Computed values

Calculations on TaIrRhZn (I-4m2) with r2SCAN+SOC yield a DOS within ~0.4 eV of EF of 0.290 states/eV per atom.
Calculations on MgCo4Ge6 (I-42m) with HSE06 yield a DOS within ~0.4 eV of EF of 0.200 states/eV per atom.
With AM05, we obtain for SrPtPd2As (C2/m) a DOS within ~0.4 eV of EF of 0.469 states/eV per atom.
With HSE06, we obtain for an As substitutional on Sb (AsSb) in Hf6GaSb2 (P-62m) (1-in-6 replacement) a DOS within ~0.4 eV of EF of 0.281 states/eV per atom.